r2SCAN+rVV10 run on 4H-SiC(11-20):H, reaction SiH3(g) + H* → SiH4(g) (abstraction by a radical) at a surface Si atom, A = 1.07 nm² per surface cell finished: transition-state Bader charge of the reacting H atom = -0.52 e
r2SCAN+rVV10 run on hydroxylated monoclinic ZrO2(-111) with 4.5 bridging OH nm⁻², reaction C4H12NOSi* + H* → C4H13NOSi at a full inhibitor layer of bis(dimethylamino)dimethylsilane (bound by SiMe2(NMe2)2 + H* → SiC4H12N* + C2H7N; 2.3 per nm²), A = 1.33 nm² per cell finished: transition-state Bader charge of the reacting H atom = 0.65 e, transition-state Bader charge of the reacting N atom = -1.48 e
r2SCAN+rVV10 run on amorphous HfO2 surface with an OH density of 6.7 nm⁻², reaction O-H* + Hf(OtBu)4 → O-Hf(OtBu)3* + tBuOH (Hf(OtBu)4 = tetrakis(tert-butoxo)hafnium) at a full inhibitor layer of (dimethylamino)trimethylsilane (bound by SiMe3(NMe2) + H* → SiC3H9* + C2H7N; 2.5 per nm²), A = 1.19 nm² per cell (remark: a surface atom is drawn up, over an unknown barrier; one patch of a glass that a learned potential made) finished: transition-state Bader charge of the reacting H atom = 0.61 e, transition-state Bader charge of the reacting Hf atom = 2.68 e
r2SCAN+rVV10 run on OH/NH-covered β-Si3N4(0001), with 6.0 OH nm⁻² and 6.0 NH nm⁻², reaction O-H* + MoF6 → O-MoF5* + HF, A = 1.50 nm² per cell (remark: the slab has a lower form) finished: transition-state Bader charge of the reacting H atom = 0.68 e, transition-state Bader charge of the reacting Mo atom = 3.15 e, transition-state Bader charge of the reacting F atom = -0.73 e